{"compound": "La2Rh3PdAs4", "space_group": "P-4m2", "method": "r2SCAN", "Pd 4d electron count per atom (filled states)": 9.2, "band center ε_4d − E_F of occupied Pd states [eV]": -3.41, "As 4s electron count per atom (filled states)": 1.5, "band center ε_4s − E_F of occupied As states [eV]": -11.76, "As 4p electron count per atom (filled states)": 3.4, "band center ε_4p − E_F of occupied As states [eV]": -4.04}
{"compound": "C13H13N3OS", "space_group": "P21, No. 4", "method": "r²SCAN+rVV10", "C 2p electron count per atom (filled states)": 2.7, "occupied C 2p band center relative to the valence band maximum [eV]": -5.34, "H 1s electron count per atom (filled states)": 0.6, "occupied H 1s band center relative to the valence band maximum [eV]": -6.53, "O 2p electron count per atom (filled states)": 4.5, "occupied O 2p band center relative to the valence band maximum [eV]": -5.40}
{"compound": "As3LaRh6Si", "space_group": "P-6m2, No. 187", "method": "r2SCAN", "ε_2 at 0.5 eV excluding the intraband (Drude) term": 42, "ε_2 at 0.75 eV excluding the intraband (Drude) term": 28, "ε_2 at 1 eV excluding the intraband (Drude) term": 19, "ε_2 at 1.25 eV excluding the intraband (Drude) term": 18, "ε_2 at 1.5 eV excluding the intraband (Drude) term": 23, "ε_2 at 2 eV excluding the intraband (Drude) term": 22}
{"compound": "lonsdaleite-type Sn", "method": "r2SCAN", "electric field gradient V_zz at Sn [×10²¹ V/m²]": 0.92, "(V_xx − V_yy)/V_zz at the Sn site": 0.00}
{"compound": "Ba3Fe10O20Sn", "space_group": "C2/m, No. 12", "method": "r²SCAN+U shifted to the HSE06 gap", "direct-transition absorption onset at α = 1 × 10⁴ cm⁻¹ [eV]": 3.95, "calculated absorption threshold measured from the band-gap energy [eV]": 0.15, "direct-transition absorption onset at α = 10 × 10⁴ cm⁻¹ [eV]": 4.29, "direct contribution to the absorption coefficient at 589 nm [per μm]": 0.00, "ideal solar cell efficiency for a 0.5 μm thick absorber with direct absorption only [%]": 0.1}
{"compound": "Ag7Au3Zn", "space_group": "P3m1, No. 156", "method": "r2SCAN", "Fermi-level density of states [per eV per atom]": 0.21}
{"compound": "Zr3CoIr2Al3", "space_group": "P-62m", "system": "193Ir Mössbauer spectrum", "method": "r2SCAN", "Ir IS vs. Ir metal [mm/s]": 2.02}
{"compound": "CaNiZn11", "space_group": "C2/m, No. 12", "method": "r2SCAN", "average QTAIM atomic volume of Ca [Å³]": 13.3, "average QTAIM atomic volume of Ni [Å³]": 14.0, "average QTAIM atomic volume of Zn [Å³]": 15.1}
{"compound": "RuRhCuSi", "space_group": "F-43m", "method": "r2SCAN", "average QTAIM atomic volume of Ru [Å³]": 15.0, "average QTAIM atomic volume of Rh [Å³]": 14.9, "average QTAIM atomic volume of Cu [Å³]": 9.5, "average QTAIM atomic volume of Si [Å³]": 10.3}
{"compound": "B2LuO6Sc", "space_group": "R-3, No. 148", "method": "r2SCAN", "formation enthalpy [eV per atom]": -3.30}
{"compound": "Al2Ba3Si3", "space_group": "Cmcm, No. 63", "method": "r2SCAN", "400–700 nm absorption cross section per volume of a sphere in water in the small-particle limit [μm²/μm³]": 11, "700–1350 nm absorption cross section per volume of a sphere in water in the small-particle limit [μm²/μm³]": 3.6}
{"compound": "GdO12P4Rb", "space_group": "P21/c, No. 14", "method": "r2SCAN", "E above hull [meV per atom]": 0.0, "cohesive energy of the solid [eV per atom]": 5.57, "ρ_calc [g/cm³]": 3.78}